Computed values

Q: What does HSE06@PBE give for h-WO₃ (space group P6/mmm)?
A: The calculated E_gap is 2.2 eV.
Experimentally, WO3 (hexagonal, P6/mmm) has an optical gap of 3.17 eV (nanostructure, hydrothermal nanosheet film grown with 20% ethanol, UV-Vis Tauc plot).

Q: What does PBE give for RuCoSn₂ (space group P6/mmm)?
A: The calculated E_gap is 0.0 eV.

Task: estimate the HSE06 result for ordered Ge₀.₇₅Si₀.₂₅ (space group R3m) (-3% equibiaxial strain in (101̄0)).
Answer: calculated E_gap 0.7 eV

Task: estimate the r2SCAN result for HfPtSe4 (space group C2/m).
Answer: calculated E_gap 0.0 eV